First-principles data

With SevenNet-l3i5 (machine-learned potential), we obtain for tetragonal lanthanum yttrium tin oxide La2Y2Sn2O (space group I4/mmm) a volume of 27.0 Å³/atom.